orthorhombic LuScNi2Ga4 (Amm2); DFT-r2SCAN; vt (polycrystal): 2.884 km s⁻¹; θD from elastic constants: 380.4 K
orthorhombic PtCo3Rh2Al6 (Amm2); PET-OMat-S (machine-learned potential); vt (polycrystal): 2.609 km s⁻¹; θD from elastic constants: 373.3 K
orthorhombic ordered PbSi0.5Ge3.5 (Imm2); PET-OMAD-S (machine-learned potential); vt (polycrystal): 2.112 km s⁻¹; θD from elastic constants: 237.6 K
HfZr2ZnP (Cmc21); PET-OMAD-S (machine-learned potential); vt (polycrystal): 2.302 km s⁻¹; θD from elastic constants: 286.9 K
orthorhombic La2CeIn2 (Immm); PET-OMat-S (machine-learned potential) (remark: doubtful: it relaxed to a cell whose proportions differ from the given one's by over 8%); vt (polycrystal): 1.633 km s⁻¹; θD from elastic constants: 169.5 K
monoclinic ordered Mg0.5Hg0.5Te0.5Se0.5 (Pm); DFT-r2SCAN; vt (polycrystal): 1.583 km s⁻¹; θD from elastic constants: 168.4 K
orthorhombic ordered Zr1.5Ti0.5TaGe2 (Amm2); DFT-PBEsol; vt (polycrystal): 3.255 km s⁻¹; θD from elastic constants: 414.9 K
monoclinic V2RuIrRh8 (C2/m); DFT-r2SCAN; vt (polycrystal): 3.644 km s⁻¹; θD from elastic constants: 505.2 K
triclinic ordered CuCoCl3I0.5Br0.5 (P1); MACE-MPA-0 (machine-learned potential); vt (polycrystal): 1.095 km s⁻¹; θD from elastic constants: 115.3 K
CdZnHg2Se3Te (Cm); Stillinger-Weber (force field); vt (polycrystal): 1.811 km s⁻¹; θD from elastic constants: 198.7 K
tetragonal Co2PdNi2 (I4/mmm); DFT-PBEsol; vt (polycrystal): 3.288 km s⁻¹; θD from elastic constants: 486.1 K
tetragonal CrPd2Ag (P4/mmm); DFT-r2SCAN; vt (polycrystal): 2.360 km s⁻¹; θD from elastic constants: 316.4 K
TiNb3Mo5 (Imm2); PET-MAD-S 1.6 (machine-learned potential); vt (polycrystal): 2.549 km s⁻¹; θD from elastic constants: 333.8 K
monoclinic K2PbSnGeSe4 (Cm); MACE-MPA-0 (machine-learned potential); vt (polycrystal): 1.267 km s⁻¹; θD from elastic constants: 134.2 K
triclinic Co2CuPtNi3 (P-1); EAM (force field); vt (polycrystal): 2.430 km s⁻¹; θD from elastic constants: 361.1 K
monoclinic InAlGaBP4 (Pm); DFT-r2SCAN; vt (polycrystal): 3.766 km s⁻¹; θD from elastic constants: 463.6 K